- amorphous ternary oxide containing indium and gallium in a mole ratio of 1 to 1, O atom (bonded to 4 In; 2.42 Å from the defect) at an O vacancy (charge 0; the missing O was bonded to 4 In; nearest metals In at 1.7 Å, In at 2.1 Å, In at 2.5 Å, In at 2.6 Å and Ga at 3.8 Å): HSE06 on r²SCAN geometries (remark: such values missed their lab check; a learned potential made the glass; includes a lasting rearrangement of the glass; the sign means little, as η is near 1) ¹⁷O C_Q -2.45 MHz
- amorphous ternary oxide containing indium and zinc in a mole ratio of 1 to 1, O atom (bonded to 2 In and 2 Zn; 2.78 Å from the defect) at an O vacancy holding two H (charge 0; as two H on metals; the missing O was bonded to 2 In and 1 Zn; nearest metals Zn at 1.9 Å, In at 2.0 Å, In at 2.1 Å, In at 3.1 Å and In at 3.4 Å): HSE06 on r²SCAN geometries (remark: such values missed their lab check; a learned potential made the glass; includes a lasting rearrangement of the glass) ¹⁷O C_Q 2.23 MHz
- non-crystalline In–Ga–Zn oxide with [In]:[Ga]:[Zn] = 1:2:1, O atom (of a hydroxyl; neighbours Zn at 2.06 Å (which has 4 O), In at 2.21 Å (5 O), In at 2.37 Å (5 O); H at 0.990 Å; 0.99 Å from the defect) at interstitial H (charge -1; as a hydroxyl; nearest metals Zn at 2.3 Å, Zn at 2.4 Å, Ga at 2.5 Å, In at 2.7 Å and In at 3.0 Å): LAK on r²SCAN geometries (remark: such values missed their lab check; a learned potential made the glass; metals trap two of the electrons, and in HSE06 such forms are almost never as stable as charge +1) ¹⁷O C_Q -4.85 MHz, asymmetry parameter η of the electric field gradient tensor 0.49
- amorphous In-Zn oxide (In:Zn = 1:5), O atom (bonded to 4 Zn; 3.46 Å from the defect) at an O vacancy (charge +2; the missing O was bonded to 2 In and 2 Zn; nearest metals In at 1.8 Å, Zn at 2.2 Å, Zn at 2.5 Å, In at 2.9 Å and Zn at 3.2 Å): LAK on r²SCAN geometries (remark: such values missed their lab check; a learned potential made the glass) ¹⁷O C_Q -2.90 MHz
- amorphous In-Ga-Zn oxide (In:Ga:Zn = 2:1:2), O atom (bonded to 3 In and 1 Zn at 1.96 to 2.33 Å), defect-free, quenched sample 1: r²SCAN (remark: such values missed their lab check; a learned potential made the glass) ¹⁷O C_Q -2.15 MHz, asymmetry parameter η of the electric field gradient tensor 0.87
- amorphous InGaZnO₄ quenched at 3 K/ps, O atom (bonded to 2 In and 2 Zn at 2.00 to 2.15 Å), defect-free, quenched sample 5: LAK on r²SCAN geometries (remark: such values missed their lab check; a learned potential made the glass) ¹⁷O C_Q -4.14 MHz
- amorphous Ga-Zn oxide (Ga:Zn = 2:1), O atom (bonded to 2 Ga and 1 Zn at 1.84 to 1.97 Å), defect-free, quenched sample 2: r²SCAN with semicore states (remark: such values missed their lab check; a learned potential made the glass) ¹⁷O C_Q 5.29 MHz
- amorphous ternary oxide containing indium and zinc in a mole ratio of 5 to 1, O atom (bonded to 3 In and 1 Zn at 1.91 to 2.23 Å), defect-free, quenched sample 2: LAK on r²SCAN geometries (remark: such values missed their lab check; a learned potential made the glass) ¹⁷O C_Q -1.18 MHz